Calculated properties

Q: What does DFT (r2SCAN) give for orthorhombic Ca₂Ag₇ (Cmcm)?
A: The density is 7.53 g/cm3, the energy above the convex hull of competing phases is -23 meV/atom, the cohesive energy is 2.91 eV per atom and the total DOS at the Fermi energy is 0.34 per eV per atom.

Q: What does r2SCAN+rVV10 give for tetragonal Na₃Mg₂F₇ (I4/mmm)?
A: The density is 2.90 g/cm3, the energy above the convex hull of competing phases is 59 meV/atom and the cohesive energy is 4.50 eV per atom.

Q: What does r2SCAN+U give for orthorhombic MgV₂O₅ (Cmcm)?
A: The density is 3.39 g/cm3.

Task: estimate the DFT (r2SCAN) result for Hf2Zn3Al3 (P4mm).
Answer: density 8.09 g/cm3, energy above the convex hull of competing phases 8 meV/atom, cohesive energy 3.88 eV per atom and total DOS at the Fermi energy 0.26 per eV per atom